According to r2SCAN+rVV10, Mg4Au4GaSn3 (P-43m) (on the lattice of Mg4Au4Al3Ga) has a calculated VBM–CBM gap of 0.00 eV.
According to HSE06, ordered CaIn0.5Ga0.5P (P4mm, #99) (under 3 GPa) has a calculated VBM–CBM gap of 0.00 eV.